First-principles data

## LaCo₂B₂ (space group I4/mmm), -3% (001) biaxial strain, out-of-plane dimension fixed
MACE-MPA-0 (machine-learned potential) results
lowest zone-center optical phonon frequency (negative if imaginary): 143.3 cm⁻¹

## Sn₃S₂Se₄ (space group P3m1)
r2SCAN+D3(BJ) results
me*: 0.37 mₑ

## TiPtAuZn (space group I-4m2)
DFT-HSE06 results
calculated energy band gap: 0.00 eV

## CdZnGeSe₄ (space group I-4)
PET-MAD-S 1.6+D3(BJ) (machine-learned potential) results
ΔEf: -0.57 eV per atom

## ScInAl2N4 (space group R-3m), -1.2% biaxial strain in the (0001) plane
DFT-PBEsol results
average volume per atom: 9.9 Å3/atom

## HfCu₂ (space group P6/mmm), +0.75% isotropic strain within the (0001) plane
r2SCAN+SOC results
remark: doubtful
elastic strain energy: 1.387 meV atom⁻¹

## SrCd₅ (space group P6/mmm)
SOGGA11 results
remark: doubtful: it relaxed to a cell whose proportions differ from the given one's by over 8%
electronic density of states near the Fermi level (within about 0.2 eV): 0.511 states/eV per atom

## Zr₂Mo₃Al (space group R-3m), at the lattice parameters of Zr₂V₃Al
DFT-PBEsol results
electronic density of states near the Fermi level (within about 0.2 eV): 0.712 states/eV per atom
isotropically averaged Drude plasma energy: 5.327 eV
intraband plasma frequency ωp (E ∥ ab): 5.962 eV
⟨ρλ⟩ (orientational average): 9.691 10⁻¹⁶ Ω m²
basal-plane ρλ: 7.873 10⁻¹⁶ Ω m²

## Hf4GaC2Se (space group P-6m2)
PET-OMAD-S (machine-learned potential) results
remark: without LO-TO splitting
highest-frequency Γ mode without LO–TO splitting: 589 cm⁻¹

## CoIrPt₈ (space group P4/m)
r2SCAN+SOC results
magnetic moment per atom: 0.37 μ_B/atom

## 3R-WS₂ (space group R3m), +2.4% (0001) biaxial strain, out-of-plane dimension fixed
PET-MAD-S 1.6+D3(BJ) (machine-learned potential) results
elastic strain energy: 20.52 meV atom⁻¹
mean in-plane stress (negative in compression): 7.575 GPa

## HfTaB₄ (space group P6/mmm)
TPSS results
electronic density of states near the Fermi level (within about 0.2 eV): 0.216 states/eV per atom